RPBE//rev-vdW-DF2 predicts that Al(N(CH3)2) adsorbed on Al-terminated γ-TiAl(110) (remark: the same calculation in rev-vdW-DF2 missed its lab check) has a formation energy relative to Al(s), CH4(g), NH3(g) and H2(g) of 1.73 eV. RPBE//rev-vdW-DF2 gives Mo((CH3)3CNH2)(NH) adsorbed on Mo/N-terminated β-Mo2N(001) (remark: the same calculation in rev-vdW-DF2 missed its lab check) a formation energy relative to Mo(s), CH4(g), NH3(g) and H2(g) of 3.97 eV.